Task: estimate the PBEsol result for a (10-10) slab of hexagonal TaCrGe (P-62m) (5.8 Å film).
Answer: density of states within about 0.2 eV of the Fermi level 0.706 states/eV per atom, spin polarisation near the Fermi level -17.03 % and largest spin moment on one atom 1.978 μB

Task: estimate the PBEsol result for HfVGe (P4/nmm).
Answer: volume 16.1 Å³ per atom

Q: What does LC-ωPBE give for the neutral Ba vacancy in rhombohedral Ba2LaRuO6 (R-3) (30-atom cell) (remark: not the ground state; doubtful)?
A: The computed widest gap near the Fermi level is 4.774 eV.

Q: What does r2SCAN-L give for tetragonal Zn4Se3Te (I-42m)?
A: The volume is 24.3 Å³ per atom.

Q: What does HSE06 give for a (110) slab of monoclinic Ti4Ta4W3 (C2/m) (8.9 Å film)?
A: The work function is 4.35 eV.

Q: What does PBEsol give for a (100) slab of Pd2In3 (about 11 Å thick, with Mg for the outermost In)?
A: The work function is 3.78 eV.

Task: estimate the r2SCAN result for a neutral S-on-Se antisite (next to 4 Zn) in monoclinic Cd2Zn3S2Se3 (Cm) (30-atom cell, from the pure elements).
Answer: formation energy -0.19 eV

Task: estimate the HSE06 result for a (11-20) slab of rhombohedral SrNiAl2 (R-3m) (10.4 Å film).
Answer: work function 3.58 eV